At the LDA level, a neutral Al vacancy (next to 1 Al) in Ca5Al4 (C2/m) (36-atom cell, Al-rich) (remark: doubtful: it includes the strain energy of another functional's geometry) shows a formation energy of 0.9 eV.
According to BEEF-vdW, a neutral Mg vacancy in MgCdZn2O4 (I-42m) (32-atom cell, from the pure elements) has a formation energy of 8.1 eV.
According to LDA, a neutral nitrogen-on-phosphorus antisite defect (site 2 of 2) in In4NP3 (Pmm2) (32-atom cell, chemical potentials of the pure elements) (remark: doubtful: it includes the strain energy of another functional's geometry) has a formation energy of 1.1 eV.
According to HSE, a neutral silicon vacancy (site 2 of 2) in W2TiSi2C5 (R3m) (40-atom cell, chemical potentials of the pure elements) (remark: doubtful: it includes the strain energy of another functional's geometry) has a formation energy of 3.7 eV.
At the r2SCAN-L level, a neutral selenium-on-tellurium antisite defect in ordered InTe0.5Se0.5 (R-3m) (28-atom cell, chemical potentials of the pure elements) (remark: doubtful: it includes the strain energy of another functional's geometry) shows a formation energy of -0.3 eV.
According to GGA-PBEsol, a neutral arsenic-on-gallium antisite defect (site 1 of 2) in ordered In0.5Ga0.5As (Pmm2) (24-atom cell, chemical potentials of the pure elements) has a formation energy of 1.8 eV.
According to LDA, a neutral sulfur vacancy (site 7 of 7) in ordered TaMoS3.5Te0.5 (P3m1) (36-atom cell, chemical potentials of the pure elements) (remark: doubtful: it includes the strain energy of another functional's geometry) has a formation energy of 3.5 eV.
At the BEEF-vdW level, a neutral S-on-Mo antisite (next to 2 Se and 4 Te) in Mo4SSe4Te3 (Cm) (24-atom cell, from the pure elements) (remark: doubtful: it includes the strain energy of another functional's geometry) shows a formation energy of 3.6 eV.
At the GGA-PBEsol level, a neutral H interstitial in CdSb2O6 (P-31m) (27-atom cell, from the pure elements) shows a formation energy of 0.0 eV.
At the GGA-PBEsol level, a neutral silver-on-niobium antisite defect in Ag3NbSe2Te2 (Cmm2) (32-atom cell, chemical potentials of the pure elements) (remark: doubtful) shows a formation energy of 4.3 eV.
At the LDA level, a neutral platinum vacancy in NbRh2Pt (P4/mmm) (32-atom cell, chemical potentials of the pure elements) (remark: doubtful: it includes the strain energy of another functional's geometry) shows a formation energy of 3.6 eV.
According to PET-OMAD-S (machine-learned potential), a neutral phosphorus vacancy (site 4 of 4) in Ga2AlP2As (P1) (24-atom cell, chemical potentials of the pure elements) has a formation energy of 3.0 eV.
At the GGA-PBEsol level, a neutral tin interstitial in SnSi13 (Imm2) (silicon-rich, 28 atoms/cell) shows a formation energy of 2.4 eV.
According to r²SCAN, a neutral hydrogen interstitial defect in CaSc2Zr3N6 (P-1) (36-atom cell, chemical potentials of the pure elements) has a formation energy of 1.1 eV.
According to GGA-PBEsol, a neutral N interstitial in Sc2InN3 (Pmmm) (24-atom cell, from the pure elements) has a formation energy of 3.1 eV.
According to r²SCAN, a neutral gold-on-gallium antisite defect in AuAg4Ga (Amm2) (36-atom cell, chemical potentials of the pure elements) has a formation energy of -0.4 eV.
According to optB88-vdW, a neutral strontium vacancy (15-fold site) in Sr3PtSn3 (P-1) (28-atom cell, chemical potentials of the pure elements) (remark: doubtful: it includes the strain energy of another functional's geometry) has a formation energy of 3.2 eV.
At the HSE level, a neutral zinc vacancy (site 2 of 3) in MgLa2Cu3Zn4 (P-4m2) (40-atom cell, chemical potentials of the pure elements) (remark: doubtful: it includes the strain energy of another functional's geometry) shows a formation energy of 1.0 eV.
At the HSE level, a neutral chlorine vacancy (5-fold site) in FrCuCl3 (C2/c) (30-atom cell, chemical potentials of the pure elements) (remark: doubtful: it includes the strain energy of another functional's geometry) shows a formation energy of 1.4 eV.
At the r²SCAN level, a neutral strontium vacancy (site 2 of 2) in Sr2CaSnTe4 (P2/m) (32-atom cell, chemical potentials of the pure elements) shows a formation energy of 5.8 eV.
At the r²SCAN level, a neutral strontium vacancy (12-fold site) in Sr3La3Si4 (C2) (30-atom cell, chemical potentials of the pure elements) shows a formation energy of 1.8 eV.
According to HSE, a neutral Sr vacancy in SrRhGe3 (I4mm) (25-atom cell, from the pure elements) (remark: doubtful: it includes the strain energy of another functional's geometry) has a formation energy of 3.9 eV.
According to GGA-PBEsol, a neutral plutonium vacancy in Pu2O2S (P-3m1) (30-atom cell, chemical potentials of the pure elements) (remark: doubtful) has a formation energy of 4.6 eV.
According to HSE, a neutral hydrogen interstitial defect in ordered KNaS0.5Se0.5 (P4mm) (24-atom cell, chemical potentials of the pure elements) (remark: doubtful: it includes the strain energy of another functional's geometry) has a formation energy of 1.9 eV.